Calculated properties

According to r2SCAN+D3(BJ), O4 Sb1 Sc1 (P21/c, no. 14) has a hole mass (harmonic mean over directions) of 1.831 m_e.

According to WC, intermetallic SrAgGa3 (I4mm, no. 107) has a density of states within about 0.2 eV of the Fermi level of 0.345 states/eV per atom.